Simulation summary

Within SevenNet-l3i5 (machine-learned potential), V6Cr4MoIn in Immm is found to have a bulk modulus B_0 of 206 GPa. Within PET-OMat-S (machine-learned potential), ZrMoCr2C2 in P4mm is found to have a bulk modulus B_0 of 226 GPa.